Simulation summary

Within r2SCAN, trigonal Hf₂TiNb₄C₅ (P3̄m1) is found to have a shear modulus of 143 GPa and a Young's modulus of 357 GPa.
Within r2SCAN, monoclinic MgSc₄Al₆O₁₆ (P2/c) is found to have an electronic permittivity by r2SCAN of 3.32.
monoclinic PbZn(BO₃)₂ (P2/c) was studied in r²SCAN+rVV10, where its density equals 6.10 g/cm³, its energy above competing phases equals 169 meV/atom and its cohesive energy equals 5.27 eV/atom.
Within r2SCAN, rock-salt MnO (Fm-3m) is found to have a net magnetic moment of 0.00 μB/atom.
Within PBEsol, the (10-13) surface of AlB2-type MgB2 (P6/mmm) is found to have a surface energy of 1.97 J/m2.
Within HSE06, triclinic GaNb₅O₁₂ (P1̄) is found to have a computed band gap of 0.95 eV.
TiTa2N2 (R-3m) was studied in r2SCAN, where its volume equals 11.8 Å³/atom.
Within r²SCAN+rVV10, CsKIn2F6 (Pc) is found to have a net magnetic moment of 0.00 μB/atom.